DFT results

Task: estimate the GGA-PBEsol result for CaLa2IrO6 in R-3 (on the lattice of CaLa2CoO6).
Answer: average DOS within approximately ±0.2 eV of the Fermi level 0.480 states/eV per atom, spin polarization near the Fermi level -79.86 %, shear modulus (VRH average) 23.27 GPa, Hill Young's modulus E$_{H}$ 67.17 GPa, C$_{11}$ 291.2 GPa and C$_{12}$ 196.7 GPa

Q: What does TPSSh give for trigonal BaZn$_{2}$As$_{2}$ in P-3m1, #164 (biaxially strained by +2% in the (0001) plane, cell otherwise fixed)?
A: The theoretical direct band gap is 0.765 eV and the 50th-percentile optical transition energy is 3.800 eV.

Task: estimate the GGA-PBEsol result for tetragonal Ca$_{2}$Au$_{4}$GaGe$_{3}$ in P-4m2, #115 (+1% uniaxial deformation along [001], cell otherwise fixed).
Answer: theoretical energy band gap 0.00 eV

Q: What does EV93 give for rhombohedral HfV$_{2}$CrC$_{4}$ in R3m, #160?
A: The net magnetization is 0.21 μB/atom.

Q: What does TASK give for ZnHgSSe in P3m1 (-1.5% biaxial strain in the (10-10) plane)?
A: The electron band mass is 0.13 m_e.

Task: estimate the SCAN result for tetragonal MgCu$_{2}$Ga in I-4m2, #119.
Answer: average DOS within approximately ±0.2 eV of the Fermi level 0.292 states/eV per atom and average Fermi velocity 8.992 10⁵ m/s

Q: What does PET-OMat-S (machine-learned potential) give for Cu2CoSnS4 in I-42m (remark: not the ground state)?
A: The formation energy is -0.33 eV per atom.

Task: estimate the rev-vdW-DF2 result for Hf2Zr2S7Se in P3m1 (+2% uniaxial strain along [0001]).
Answer: volume 22.9 A^3/atom

Q: What does r²SCAN give for tetragonal Ti$_{5}$CuNi$_{2}$ in P4/mmm, #123?
A: The density is 6.113 g/cc, the average nearest-neighbor distance ⟨d$_{NN}$⟩ is 2.637 angstrom, the lattice parameter along the a axis is 6.122 angstrom and the c-axis lattice parameter is 6.092 angstrom.

Q: What does PET-OMat-S (machine-learned potential) give for monoclinic CoNi$_{3}$GeSi$_{3}$ in Pm, #6?
A: The volume is 12.4 A^3/atom.

Q: What does DFT-LDA give for tetragonal PdCuSn$_{4}$ in P4/mmm, #123 (uniaxially strained by +1.5% along [001])?
A: The average DOS within approximately ±0.2 eV of the Fermi level is 0.370 states/eV per atom.

Task: estimate the GGA-PBEsol result for Bi3SbO2S4 in Cm (at 6 GPa).
Answer: directional harmonic mean hole mass ⟨1/m$_{h}$*⟩⁻¹ 0.838 m_e

Task: estimate the SCAN result for triclinic C$_{14}$H$_{8}$Fe$_{2}$N$_{6}$O$_{4}$S$_{4}$ in P-1, #2.
Answer: net magnetization 0.05 μB/atom

Q: What does mBEEF give for orthorhombic TiCrSb in Pnma, #62 (remark: doubtful)?
A: The average DOS within approximately ±0.4 eV of the Fermi level is 0.637 states/eV per atom and the maximum atom-resolved spin moment is 3.002 μB.

Q: What does HSE give for hexagonal ReIr$_{3}$ in P6$_{3}$/mmc, #194 (remark: doubtful)?
A: The average DOS within approximately ±0.2 eV of the Fermi level is 0.789 states/eV per atom.

Q: What does HSE give for monoclinic NaHSe in P2$_{1}$/m, #11?
A: The lowest ω$_{opt}$(Γ) (< 0 if imaginary) is 52.70 cm⁻¹.